First-principles data

rhombohedral Mg3MoO6 (magnesium molybdenum oxide) in R3, No. 146 was studied in r2SCAN+rVV10, where its volume equals 10 Å³/atom.
Within r2SCAN, tetragonal Rh-Cu-Al compound Rh3CuAl2 in P4/mmm, No. 123 is found to have a volume of 13 Å³/atom.